Task: estimate the LDA result for ordered CdZnSn₀.₅Ge₀.₅O₄ (Pmm2).
Answer: excess enthalpy over a mechanical mixture of Pmma CdZnSnO₄ and Pmma CdZnGeO₄ 8.275 meV atom⁻¹